{"compound": "SrMg2Ag9", "space_group": "R-3m", "method": "DFT (r2SCAN)", "ρλ along the worst axis [×10⁻¹⁶ Ω m²]": 18.0}
{"compound": "Pd4Sb (palladium antimonide)", "space_group": "I4/m, tetragonal", "method": "DFT (r2SCAN)", "ρλ along the worst axis [×10⁻¹⁶ Ω m²]": 10.5}
{"compound": "La5Pt2Al3", "space_group": "Cmcm", "method": "DFT (r2SCAN)", "ρλ along the worst axis [×10⁻¹⁶ Ω m²]": 34.2}
{"compound": "intermetallic TaRh2Cu", "space_group": "P4/mmm, tetragonal", "method": "DFT (r2SCAN)", "ρλ along the worst axis [×10⁻¹⁶ Ω m²]": 33.6}
{"compound": "intermetallic La2Mg6Ag", "space_group": "C2/m, monoclinic", "method": "DFT (r2SCAN)", "ρλ along the worst axis [×10⁻¹⁶ Ω m²]": 36.5}
{"compound": "Y3Ni4B4N3", "space_group": "I4/mmm", "method": "DFT (r2SCAN)", "ρλ along the worst axis [×10⁻¹⁶ Ω m²]": 15.7}
{"compound": "intermetallic Ni3CuGa2", "space_group": "P-3m1, trigonal", "method": "DFT (r2SCAN)", "ρλ along the worst axis [×10⁻¹⁶ Ω m²]": 10.4}
{"compound": "intermetallic Pt6Cu5", "space_group": "P1, triclinic", "method": "DFT (r2SCAN)", "ρλ along the worst axis [×10⁻¹⁶ Ω m²]": 20.9}